Calculated properties

Formula; Space group; System; Theory; Substitutional energy [eV]
HgPo (mercury polonide); No. 152; Ga on the Hg site (Ga_Hg), 1-in-12 replacement; PBEsol; 0.08